{"compound": "Ti2NiAg", "space_group": "No. 225", "system": "lattice parameters set to Sc2NiAg values", "method": "PBEsol+SOC", "density of states within about 0.2 eV of the Fermi energy [states/eV per atom]": 1.551, "maximum local spin moment [Bohr magnetons]": 0.595, "maximum magnitude of the site-projected orbital moment [Bohr magnetons]": 0.017}
{"compound": "Ti4WIn3", "space_group": "P4/mmm", "method": "DFT (r2SCAN)", "density of states within about 0.2 eV of the Fermi energy [states/eV per atom]": 0.744}
{"compound": "Ca6PtAg", "space_group": "Amm2", "system": "+2.25% uniaxial strain along [010], other dimensions held", "method": "HSE12+SOC", "density of states within about 0.2 eV of the Fermi energy [states/eV per atom]": 0.541, "E_strained − E_unstrained [meV per atom]": 2.381, "axial stress under uniaxial loading (tensile positive) [GPa]": 0.967}
{"compound": "Ta2TiVSi4", "space_group": "No. 25", "method": "DFT (r2SCAN)", "density of states within about 0.2 eV of the Fermi energy [states/eV per atom]": 0.428}
{"compound": "CoRh2Zn", "space_group": "No. 123", "method": "DFT (PBEsol)", "density of states within about 0.2 eV of the Fermi energy [states/eV per atom]": 1.275, "mean Fermi speed [10⁵ m/s]": 2.410, "spin polarization around the Fermi energy [%]": -32.86, "arithmetic mean of the Voigt and Reuss shear moduli [GPa]": 64.59, "Hill-averaged Young's modulus [GPa]": 175.7, "maximum local spin moment [Bohr magnetons]": 2.031}
{"compound": "CaLaNi2Si4", "space_group": "No. 38", "system": "at a pressure of 6 GPa", "method": "vdW-DF-cx", "density of states within about 0.2 eV of the Fermi energy [states/eV per atom]": 0.412}
{"compound": "Ag2B", "space_group": "No. 58", "method": "DFT (r2SCAN)", "remark": "doubtful: it relaxed to a cell whose proportions differ from the given one's by over 8%", "density of states within about 0.2 eV of the Fermi energy [states/eV per atom]": 0.398}
{"compound": "Mg2In", "space_group": "P-62m", "method": "DFT (PBEsol)", "remark": "doubtful", "density of states within about 0.2 eV of the Fermi energy [states/eV per atom]": 0.343}
{"compound": "YTaAs", "space_group": "No. 139", "method": "MS-B86bl", "density of states within about 0.2 eV of the Fermi energy [states/eV per atom]": 0.607}
{"compound": "HfZrInGa", "space_group": "No. 99", "method": "hybrid DFT (HSE06)", "density of states within about 0.2 eV of the Fermi energy [states/eV per atom]": 0.458, "mean Fermi speed [10⁵ m/s]": 5.793}
{"compound": "InGaB2As4", "space_group": "Amm2", "system": "on the lattice of InGaB2P4", "method": "vdW-DF-C09", "density of states within about 0.2 eV of the Fermi energy [states/eV per atom]": 0.020}
{"compound": "Nb2Ga", "space_group": "I4/mmm", "method": "DFT (PBEsol)", "density of states within about 0.2 eV of the Fermi energy [states/eV per atom]": 0.983, "mean Fermi speed [10⁵ m/s]": 2.895, "isotropically averaged Drude plasma energy [eV]": 4.185, "ħω_p,ab [eV]": 3.518, "free-carrier plasma energy in the c direction [eV]": 5.272, "ρ × λ (directional average) [10⁻¹⁶ Ω m²]": 9.720}
{"compound": "Sn6SiC", "space_group": "P3m1", "system": "+1.5% biaxial strain in the (0001) plane, other dimensions held", "method": "DFT (LDA)", "density of states within about 0.2 eV of the Fermi energy [states/eV per atom]": 0.277}
{"compound": "Sn3Pb3Si2", "space_group": "P3m1", "method": "DFT (PBEsol)", "density of states within about 0.2 eV of the Fermi energy [states/eV per atom]": 0.236}
{"compound": "Sc2IrCo", "space_group": "No. 225", "method": "DFT (PBEsol)", "density of states within about 0.2 eV of the Fermi energy [states/eV per atom]": 0.347, "mean Fermi speed [10⁵ m/s]": 4.609, "spin polarization around the Fermi energy [%]": 32.83, "maximum local spin moment [Bohr magnetons]": 0.421}
{"compound": "TiAs (titanium arsenide)", "space_group": "No. 129", "method": "hybrid DFT (HSE06)", "density of states within about 0.2 eV of the Fermi energy [states/eV per atom]": 0.516, "mean Fermi speed [10⁵ m/s]": 5.062}
{"compound": "Y2PdGa", "space_group": "No. 123", "method": "PBEsol+SOC", "density of states within about 0.2 eV of the Fermi energy [states/eV per atom]": 0.569, "mean Fermi speed [10⁵ m/s]": 4.143}
{"compound": "GeTe2 (germanium ditelluride)", "space_group": "No. 164", "system": "lattice parameters set to SiTe2 values", "method": "AM05", "density of states within about 0.2 eV of the Fermi energy [states/eV per atom]": 0.668, "mean Fermi speed [10⁵ m/s]": 5.823}
{"compound": "TiTaInC", "space_group": "No. 186", "method": "TM", "density of states within about 0.2 eV of the Fermi energy [states/eV per atom]": 0.321}
{"compound": "BaZrAs2", "space_group": "No. 194", "method": "optB88-vdW", "density of states within about 0.2 eV of the Fermi energy [states/eV per atom]": 0.192}
{"compound": "1T-niobium diselenide", "method": "HSE06+D3(BJ)", "density of states within about 0.2 eV of the Fermi energy [states/eV per atom]": 0.416, "mean Fermi speed [10⁵ m/s]": 6.491}
{"compound": "MoCu2", "space_group": "I4/mmm", "method": "rev-vdW-DF2", "density of states within about 0.2 eV of the Fermi energy [states/eV per atom]": 0.621, "mean Fermi speed [10⁵ m/s]": 5.461}
{"compound": "MoSi2-type Au2Al", "space_group": "I4/mmm", "system": "+1% biaxial strain in the (001) plane", "method": "PBEsol+SOC", "density of states within about 0.2 eV of the Fermi energy [states/eV per atom]": 0.255, "mean Fermi speed [10⁵ m/s]": 10.83, "E_strained − E_unstrained [meV per atom]": 1.427, "mean in-plane stress σ∥ (positive = tensile) [GPa]": 1.491}
{"compound": "Ta2InC", "space_group": "No. 160", "system": "lattice parameters set to Hf2InC values", "method": "DFT (PBEsol)", "density of states within about 0.2 eV of the Fermi energy [states/eV per atom]": 0.408, "mean Fermi speed [10⁵ m/s]": 4.714}